DFT results

triclinic La₂SiO₄I₂ (space group P-1) by r²SCAN+rVV10 → average Bader volume per La atom 20.0 Å³, average Bader volume per Si atom 2.7 Å³, average Bader volume per O atom 13.8 Å³, average Bader volume per I atom 51.0 Å³
monoclinic Ti₈CN₂ (space group C2/m) by r²SCAN → elastic constant C46 -6.2 GPa